Calculated properties

formula, system, method, remark, result
amorphous Al2O3 with 7.2 OH groups/nm², "C atom (in C12H31MoN4; bonded to N and 3 C; one of 2 alike) of reacted Mo(NtBu)2(NMe2)2 (turned into C12H31MoN4 (with H from the slab, on O)), surface concentration Γ = 0.45 nm⁻²", HSE06 ΔSCF on r²SCAN+rVV10 geometries, "not checked against measurements; one small patch, and a learned potential made the glass; the surface is metastable, as it has a lower form; other products may be lower", core-level C 1s binding-energy shift (relative to C bonded to N and 3 C in gaseous Mo(NtBu)2(NMe2)2) 0.52 eV
bare Ge(100) p(2×2) surface with tilted dimers, "C atom (in C8H13Pt; bonded to H, 2 C and Pt; one of 4 alike) of reacted Pt(MeCp)Me3 (split into C8H13Pt (on Ge) and CH3 (on Ge)), surface concentration Γ = 0.78 nm⁻²", HSE06 ΔSCF on r²SCAN+rVV10 geometries, not checked against measurements; other products may be lower, "core-level C 1s binding-energy shift (relative to C bonded to H, 2 C and Pt in gaseous Pt(MeCp)Me3, a mean over 4 such atoms) -0.76 eV"